Computed values

We ran PET-OMAD-S (machine-learned potential) on substitutional In on the Si site (In(Si)) (11-fold site) in dinickel silicide (space group P-62m, hexagonal) (1 in 9) and found that its substitution energy is 2.2 eV.